Calculated properties

ZnBeS₂ [Cm, No. 8]
functional: HSE06
calculated E_g: 4.08 eV

Sr3HfGe2O9 [P-3m1]
functional: r²SCAN
calculated E_g: 3.21 eV

Ir₁₀Au₂₂Be₁₅ [P2/m, No. 10], compare: mixture
functional: RPBE against the same mixture relaxed again
RPBE energy relative to the mixture of competing phases: 10 meV per atom

Na₂Ca₄(O₂)₅ [P2₁/c, No. 14], (100) slab
functional: r²SCAN
surface energy per unit area: 0.32 J m-2

CuIn3P2S2 [P-4m2]
functional: r²SCAN
mass density: 4.73 g/cm³
formation energy with respect to competing phases: 15 meV per atom
atomisation energy per atom: 3.47 eV atom⁻¹

Be₂GeTe₄ [I-42m, No. 121]
functional: r²SCAN+rVV10
magnetic moment: 0.00 μ_B/atom

V₂PtC [P6₃/mmc, No. 194], no spin
functional: r²SCAN
ΔH_f: -0.64 eV atom⁻¹

Ca₃Al₂Hf₂SiO₁₂ [I4₁/acd, No. 142], (101) slab
functional: r²SCAN
remark: may be polar
surface energy per unit area: 2.02 J m-2

Cd₃AsCl₃ [Pnma, No. 62], chlorine vacancy (V(Cl))
functional: the study of a defect in DD-RSH-CAM (on r²SCAN+rVV10's structures)
donor level below the CBM (DD-RSH-CAM): 0.76 eV
defect acceptor level above the VBM (DD-RSH-CAM): 2.45 eV
depth of the deepest anion vacancy level from the nearest band edge (DD-RSH-CAM): 0.76 eV

H₂SiCO [P-62m, No. 189], (10-10) slab
functional: r²SCAN+rVV10
E_vac − E_VBM: 5.56 eV

VW₄MnZn₆Al₁₂ [Pm, No. 6], (001) slab, slab: large
functional: RPBE
RPBE-calculated hydrogen adsorption energy ΔE_H*: -0.35 eV

ZrSi [Cmcm]
functional: r²SCAN
ΔH_f: -0.93 eV atom⁻¹
observed: ZrSi (FeB type, Pnma): formation enthalpy = -37 kcal/mol (298 K)